DFT results

ordered Hf0.5Zr0.5O2 [Pc], aluminum–carbon complex (Al_Hf–C_O), polar orthorhombic phase, Hf and Zr in alternate (001) planes, charge +3, at a 3-fold site of O, C1 symmetry, atom: the defect's Al, with 4 O, 1 C, 1 Hf and 1 Zr as neighbours by r2SCAN meta-GGA -> highest local vibrational mode (LVM) frequency with only this atom allowed to move 552 1/cm, Einstein wavenumber along the intermediate principal axis (all other atoms fixed) 496 1/cm, single-atom vibrational frequency in the softest direction with all other atoms frozen 380 1/cm
ZrSSe (S/Zr/Se, bottom to top) atop monolayer HfSe2, AbC BaC stacking, bottom-up stacking notation, uppercase anions, strained into a commensurate 1×1 cell by optB86b-vdW (remark: not checked against measurements; sensitive to the choice of valence shells) -> stacking energy with respect to AbC AcB -3.64 meV per unit cell, interlayer distance between facing atomic planes 3.054 Å
LiF(100), ligand transfer F* + SiHCl(CH3)2 → Cl* + SiHF(CH3)2, which hands Cl to a top Li atom (originally bonded to 5 F), cell area 1.18 nm² by RPBE//r2SCAN+rVV10 (remark: not checked against measurements; the product has a lower form) -> overall reaction energy, separated reactants to separated products 1.20 eV, desorption energy (E_des) of the gas-phase product 0.13 eV
the reaction cyclo[CH2CH2CHCHCH]* → CpH* + H* on Al/Cu-terminated θ-CuAl2(101) by optB88-vdW//rev-vdW-DF2 (remark: the same calculation in rev-vdW-DF2 missed its lab check) -> transition-state energy relative to the adsorbed reactant 0.88 eV
Ge(110) surface with each topmost Ge atom bonded to one H atom, etch step (*Ge)(*GeH)2GeH + CF2(g) → (*Ge)(*GeH)GeH-CF2-*GeH (CF2 inserting into the Ge-Ge chain bond), in-plane cell area of 1.36 nm² by r2SCAN+rVV10 (remark: its k-points omit Γ, so the gap may be too wide) -> slab valence band maximum (VBM) including surface states, relative to vacuum, before reaction -4.97 eV, lowest unoccupied level of the slab relative to the vacuum level before reaction -2.84 eV
amorphous oxide with a metal composition of In:Ga:Zn = 2:3:1, O atom (neighbours Ga at 1.82 Å (which has 4 O), Ga at 1.88 Å (4 O), In at 2.23 Å (6 O); 1.76 Å from the defect) at an O vacancy (charge +2; the missing O was bonded to 1 In and 2 Ga; nearest metals Ga at 1.9 Å, Ga at 2.3 Å, In at 2.5 Å, In at 3.0 Å and Ga at 3.2 Å), 1 eV smearing, energy calibration from the experimental ZnO peak position by r2SCAN with half a core hole (remark: such values missed their lab check; a learned potential made the glass) -> photon energy at which the O K-edge absorption cross section first reaches 0.25 Mb 532.68 eV, centroid energy of the O K-edge absorption spectrum between 528 and 548 eV 538.77 eV, location of the 1st of 3 maxima in the O K-edge absorption cross-section 535.5 eV, O K-edge XAS peak position (peak 2 of 3) 540.5 eV, photon energy at the 3rd of 3 O K-edge absorption maxima 546.4 eV
4H-carborundum, palladium replacing silicon, 4H polytype, charge -2, spin 1, on the hexagonal site of Si, about C3v symmetry, nucleus: Si with 4 C at 1.80 to 1.90 Å, 3.08 Å from the atom with the most spin, mean of 3 alike by PBEsol on HSE06 geometries (remark: the ground state is unsure; the isotropic part lacks core polarization) -> A_iso(²⁹Si) -7.99 MHz, axial spin-dipolar term b of the ²⁹Si A-tensor (A∥ = a_iso + 2b) -0.51 MHz
Cu (copper) [Fm-3m], Co–Co solute pair (both atoms on Cu lattice sites), 108-site cell, d = 2.52 Å (sites 2.53 Å apart), 4 host neighbours in common, FM-aligned moments by r2SCAN meta-GGA (remark: this method missed its lab check on indium's pairs in Cu and Ag; a lower filling of the d orbitals may be missing) -> E_b (positive if bound) 0.027 eV
an O vacancy with added H near the interface of Al2O3 on Ga-terminated GaAs(001), 0.1 Å into the amorphous Al2O3 from interface 1, the upper cation-terminated (001) face of GaAs against Al2O3 by HSE06 hybrid DFT (remark: one site in one model; includes a wider rearrangement of the stack; a lower structure may be missing; not checked against measurements) -> hydrogen binding energy relative to the interstitial 5.5 Å inside amorphous Al2O3, with the Fermi level at the GaAs conduction band minimum (positive if bound) 0.82 eV
reaction Ru(cyclo[C(CH(CH2)(CH3))CHCHC(CH3)CHCH])(chd)* → Ru(chd)* + cyclo[C(CH(CH2)(CH3))CHCHC(CH3)CHCH]* on Ru(10-15), chd: 1,3-cyclohexadiene by harmonic transition-state theory on rev-vdW-DF2 (remark: this method missed its lab check on barriers; an adsorbate's ring lies on the surface, and has nearly left its metal; the barrier may be too low, as DFT didn't follow the whole path) -> base-10 logarithm of the forward reaction rate constant in s⁻¹ at 200 °C 11.8, base-10 logarithm of the forward reaction rate constant in s⁻¹ at 300 °C 12.0, base-10 logarithm of the forward reaction rate constant in s⁻¹ at 400 °C 12.2
elementary step Al(CH3)3* → Al(CH3)2* + CH3* on CoAl(110) (Al/Co termination) precovered with 6.6 CO per nm², A = 0.91 nm² by harmonic transition-state theory on r2SCAN+rVV10//rev-vdW-DF2 (remark: the same calculation in rev-vdW-DF2 missed its lab check on clean surfaces' barriers; an adsorbed state may be short-lived; the layer rearranges into a higher form than its reference, and a lower one may exist; no saddle, as the path falls straight to the products; the slab's lower magnetic state isn't used; DFT didn't follow the whole path) -> base-10 logarithm of the forward reaction rate constant in s⁻¹ at 200 °C 12.6, base-10 logarithm of the forward reaction rate constant in s⁻¹ at 300 °C 12.3, base-10 logarithm of the forward reaction rate constant in s⁻¹ at 400 °C 12.2
amorphous In-Ga-Zn oxide (In:Ga:Zn = 2:1:3), In atom (with a share of the trapped electrons; neighbours O at 2.15, 2.19, 2.24 and 2.24 Å; nearest metal Ga at 2.66 Å; 4.97 Å from the defect) at interstitial H (charge -1; as a hydroxyl; nearest metals Zn at 2.4 Å, Ga at 2.4 Å, In at 2.6 Å, In at 2.8 Å and Zn at 3.0 Å) by r2SCAN meta-GGA (remark: a learned potential made the glass; metals trap two of the electrons, and in HSE06 such forms are almost never as stable as charge +1) -> defect-induced increase in the s-electron population of the atom's sphere 0.06
a-HfO2 on a-SiO2, interstitial O (charge 0; 0.3 Å into the amorphous HfO2 from the interface; nearest its centre are O at 0.0 Å, O at 1.4 Å and Si at 1.7 Å) in a stack by PBEsol on HSE06 geometries (remark: atoms' shifts narrowly missed their lab check; one small model of the interface; a lower structure may be missing) -> defect-induced initial-state Si 2p CLS of a single atom at 3.4 Å from the centre of the defect -0.06 eV, defect-induced initial-state O 1s CLS of a single atom at 3.5 Å from the centre of the defect -0.02 eV, defect-induced initial-state Hf 4f CLS of a single atom at 3.7 Å from the centre of the defect -0.24 eV
diffusion of the pair of substitutional Al and a vacancy on Ti sites along the (011) twin boundary in C54 TiSi2, cell setting with a < b < c by RPBE (remark: not checked against measurements) -> E_m along [01-1] 2.76 eV
Ti2AlC [P6_3/mmc], iron diffusion by exchange with a vacancy, Al-site substitutional–vacancy pair, vacancy also on the Al site by RPBE on r2SCAN geometries (remark: the same calculation in r2SCAN missed its lab check; diffusion in real samples may be far faster) -> activation energy of diffusion with equilibrium vacancies, referenced to bulk Al 3.44 eV
Cd-substituted GaAlAs2 (P-4m2, 6.25% of Ga atoms replaced, dopant density 6.8×10²⁰ cm⁻³), ordered alloy, neutral dopants in a periodic supercell, undoped r2SCAN lattice parameters, -42m site symmetry by r2SCAN meta-GGA (remark: not checked against measurements) -> avg. NN bond length at the Cd atom 2.591 Å, Cd off-center displacement 0.00 Å, mean undoped-host bond length at the substitution site 2.460 Å
a-InGaO (In:Ga = 3:1), Ga atom (bonded to 5 O; 2.48 Å from the defect) at interstitial H (charge +1; as a hydroxyl; nearest metals Ga at 2.5 Å, In at 2.6 Å, In at 2.9 Å, In at 3.0 Å and In at 3.1 Å) by r2SCAN meta-GGA (remark: not checked against measurements; a learned potential made the glass; without the cell's charged background, about 0.2 eV higher per unit of positive charge; with the core hole its sign may differ) -> Ga 1s binding energy shift in the initial-state approximation, relative to the Ga mean in the pristine film 0.60 eV, Ga 1s binding energy shift in the initial-state approximation, relative to the same atom without the defect 0.34 eV
wurtzite GaN co-doped with Ca (16.7% of cation sites) and Zr (16.7% of cation sites), (0001) film, ε_xx = ε_yy = 0%, single SQS cell (Ga32Ca8Zr8N48), single ferroelectric domain by r2SCAN meta-GGA (remark: not checked against measurements) -> e33 1.37 C/m2, e31 -0.59 C/m2, e15 -0.28 C/m2, effective e31 of a clamped film -1.28 C/m2
β-Si3N4(0001) (NH2: 6.0 nm⁻², NH: 6.0 nm⁻²), etch step (*N)SiF3 + H2S(g) → *NH + SiF3(SH)(g) (H2S breaking the last Si-N back bond; once the site has reacted with 2 HF; the site also has a dative bond), in-plane cell area of 1.50 nm² by transition-state theory on rev-vdW-DF2//r2SCAN+rVV10 (remark: r2SCAN+rVV10 missed its lab check on barriers; other bonds change too; the reference surface relaxed to a lower form) -> log10 reaction rate (s⁻¹ per free site, from gas, 1 Torr, 25 °C) -11.2, log10 reaction rate (s⁻¹ per free site, from gas, 1 Torr, 250 °C) -5.5, log10 reaction rate (s⁻¹ per free site, from gas, 1 Torr, 600 °C) -2.3, decadic logarithm of the barrier-crossing rate constant in s⁻¹ from the adsorbed state at 25 °C -6.1, decadic logarithm of the barrier-crossing rate constant in s⁻¹ from the adsorbed state at 250 °C 1.5, decadic logarithm of the barrier-crossing rate constant in s⁻¹ from the adsorbed state at 600 °C 5.6
reactant adduct in the vapor-phase ligand-exchange step WH2(O)F2 + BH3 → WH3(O)F + BH2F, total electron spin 0 by ωB97X-D3(BJ) -> entropy minus the summed entropies of the isolated reactants, all at 1 bar and 298 K -158.1 J/(mol K), bond length d_W–B of the additional bond between the two reacting species 2.24 Å, Mayer bond order of the additional W–B bond between the two reactants 0.50, bond length d_W–H of the additional bond between the two reacting species 2.10 Å, Mayer bond order of the additional W–H bond between the two reactants 0.23, bond length d_H–B of the additional bond between the two reacting species 1.25 Å
Pca2₁ ZrO2 with Ce on 12.5% of cation sites, the dopants filling neighbouring cation planes one after another along a, no applied stress, Zr28Ce4O64 model cell, single-domain crystal, axis convention: 1 the longest axis, 3 parallel to P on the fluorite-referenced branch by HSE06 hybrid DFT (remark: not checked against measurements) -> elastic stiffness coefficient c11 (Voigt notation) 327 GPa, elastic stiffness coefficient c22 (Voigt notation) 387 GPa, elastic stiffness coefficient c33 (Voigt notation) 378 GPa, elastic stiffness coefficient c23 (Voigt notation) 129 GPa, elastic stiffness coefficient c13 (Voigt notation) 100 GPa, elastic stiffness coefficient c12 (Voigt notation) 133 GPa
layer of SiO2 on top of Si3N4, Si atom (bonded to 2 O at 1.64 to 1.65 Å, 1 N at 1.70 Å and 1 Si at 2.38 Å; 1.5 Å from the defect's centre; 0.4 Å into the amorphous SiO2 from the interface) at an O vacancy (charge -1; spin moment 1 μB; 0.4 Å into the amorphous SiO2 from the interface) in a stack by r2SCAN ΔSCF on HSE06 geometries (remark: atoms' shifts narrowly missed their lab check; one small model of the interface; the mean of any spin-split line; the carrier is trapped on other atoms nearby; the frozen core made Si's shifts 12% too large in test molecules; includes this model's interface dipole) -> Si 2p binding energy shift relative to the average inside the defect-free amorphous Si3N4 -0.81 eV
a-InGaO (In:Ga = 2:1), O atom (bonded to 3 In; 2.94 Å from the defect) at an O vacancy holding one H (charge +1; as H on metal; the missing O was bonded to 2 In and 1 Ga; nearest metals Ga at 1.9 Å, In at 2.1 Å, In at 2.4 Å, Ga at 3.0 Å and In at 3.1 Å) by HSE06 on r2SCAN geometries (remark: such values missed their lab check; a learned potential made the glass) -> ¹⁷O quadrupolar coupling constant C_Q 6.60 MHz
La2Si2O7 in the amorphous state, reaction Si-O + HF → Si-F + H-O of one molecule with one Si-O bond, at a 1.6 Å scissile bond chosen as representative, where the attacked silicon has 4 O ligands and the leaving oxygen binds 1 Si and 2 La at 124° and 134° to the bond by PBE0-D3(BJ) on r2SCAN+rVV10 geometries (remark: a learned potential made the glass; the molecule splits at another bond first) -> computed Γ-point band gap of the product supercell 6.61 eV
bare GaAs(111)B-(2×2), neutral N atom on As's site, surface supercell of 1.66 nm² by r2SCAN+rVV10 (remark: this method missed its lab check) -> segregation energy from the fifth atomic layer to an adatom's place (negative if favourable) 0.54 eV, segregation energy to an adatom-bearing site of the outermost atomic layer from the fifth (negative values favor segregation) 0.07 eV, segregation energy E(threefold top-layer site) − E(atomic layer 5) -0.24 eV, E_seg (atomic layer 5 → 3, negative if favorable) -0.47 eV
Al2O3/Si(001), O atom (bonded to 1 Si at 1.80 Å and 2 Al at 1.84 to 1.95 Å; 1.8 Å from the defect's centre; 1.6 Å into the amorphous Al2O3 from the interface) at a Si dangling bond (backed by two Si and one O) (charge +1; 0.1 Å into the Si from the interface) in a stack by HSE06 ΔSCF (remark: atoms' shifts narrowly missed their lab check; one small model of the interface) -> O 1s core-level shift (CLS) referenced to the same atom in the defect-free cell 2.32 eV
CH2C(CH)CH2* → CH2C(C)CH2* + H* step on a η2-CuAl(001) slab with Al/Cu termination, Miller indices referred to axes b < c < a by harmonic transition-state theory on optB88-vdW//rev-vdW-DF2 (remark: the same calculation in rev-vdW-DF2 missed its lab check on barriers) -> base-10 logarithm of the forward reaction rate constant in s⁻¹ at 200 °C -1.7, base-10 logarithm of the forward reaction rate constant in s⁻¹ at 300 °C 1.0, base-10 logarithm of the forward reaction rate constant in s⁻¹ at 400 °C 2.8, log10(k_rev/s⁻¹) at 300 °C, per site at unit coverages 4.9
amorphous CaMgSi2O6, reaction Ca-O + NH3 → Ca-NH2 + H-O of one molecule with one Ca-O bond, lowest found in a search over such bonds by rev-vdW-DF2 on r2SCAN+rVV10 geometries (remark: the same calculation in r2SCAN+rVV10 missed its lab check on reaction energies; a learned potential made the glass; the search is unsure in glasses with a metal; the attacked bond doesn't fully break) -> reaction energy relative to the gas-phase molecule and the pristine glass (negative = exothermic) 0.64 eV
a-InZnO (In:Zn = 1:5), Zn atom (bonded to 4 O; 3.65 Å from the defect) at interstitial H (charge +1; as a hydroxyl; nearest metals Zn at 2.3 Å, Zn at 2.4 Å, In at 2.5 Å, In at 2.7 Å and Zn at 2.9 Å) by r2SCAN meta-GGA (remark: not checked against measurements; a learned potential made the glass; without the cell's charged background, about 0.2 eV higher per unit of positive charge; with the core hole its sign may differ) -> Zn 1s binding energy shift in the initial-state approximation, relative to the Zn mean in the pristine film -0.03 eV, Zn 1s binding energy shift in the initial-state approximation, relative to the same atom without the defect 0.00 eV
reaction SiH3Cl* → SiH2Cl* + H* on Si-terminated tetragonal MoSi2(112) precovered with 3.6 (Cp) per nm², A = 1.65 nm² by harmonic transition-state theory on r2SCAN+rVV10//rev-vdW-DF2 (remark: the same calculation in rev-vdW-DF2 missed its lab check on clean surfaces' barriers; the layer rearranges into a higher form than its reference, and a lower one may exist; the search may have missed a lower arrangement of the layer) -> base-10 logarithm of the forward reaction rate constant in s⁻¹ at 200 °C 3.7, base-10 logarithm of the forward reaction rate constant in s⁻¹ at 300 °C 5.1, base-10 logarithm of the forward reaction rate constant in s⁻¹ at 400 °C 6.0, log10(k_rev/s⁻¹) at 300 °C, per site at unit coverages 5.4, decadic logarithm of the reactive sticking coefficient at 300 °C in the absence of blocking by the layer -8.1
the reaction CH3CH2OH* → CH3CH2O* + H* on Mo(110) precovered with 10.7 O per nm², 1.12 nm² cell by harmonic transition-state theory on r2SCAN+rVV10//rev-vdW-DF2 (remark: the same calculation in rev-vdW-DF2 missed its lab check on clean surfaces' barriers; the layer has a lower arrangement that the search missed; any barrier to entering the layer is left out) -> decadic logarithm of the reactive sticking coefficient at 300 °C in the absence of blocking by the layer 0.0
amorphous oxide with a metal composition of In:Ga:Zn = 4:1:1, O atom (bonded to 3 In; 3.13 Å from the defect) at an O vacancy (charge +2; the missing O was bonded to 2 In and 1 Ga; nearest metals In at 2.3 Å, Ga at 2.6 Å, In at 2.8 Å, Zn at 3.0 Å and In at 3.8 Å) by LAK on r2SCAN geometries (remark: such values missed their lab check; a learned potential made the glass) -> ¹⁷O quadrupolar coupling constant C_Q 3.87 MHz